First-principles data

Gd2Ti1.75Sn0.25O7 (space group Fd-3m), chemically disordered alloy; r²SCAN; mean nearest-neighbor Ti–O bond distance 1.97 Å; mean nearest-neighbor Sn–O bond distance 2.05 Å